Computed values

| crystal | space group | theory | mass per unit volume [g/cm3] | avg. NN distance r_NN [Å] | unit-cell parameter a [Å] | average nearest-neighbor distance around P (CN = 4) [Å] | average nearest-neighbor distance around As (CN = 4) [Å] |
|---|---|---|---|---|---|---|---|
| B4AsP3 | P-43m, #215 | HSE06 | 3.647 | 1.976 | 4.581 | 1.968 | 2.033 |